Simulation summary

[r2SCAN meta-GGA] Rb₂GeSi₃O₉ [P6₃/m]: band gap pressure coefficient = 84.3 meV/GPa, calculated volume deformation potential of the band gap a_V = -7.80 eV, calculated derivative of the smallest direct gap with respect to ln V = -7.09 eV, bulk modulus under hydrostatic loading = 92.5 GPa